Calculations on [Pd(NH3)4]2+ (solvent: water) (square planar, singlet) with B3LYP-D4/C-PCM with no outer waters yield a palladium–ammonia bond length of 2.065 Å.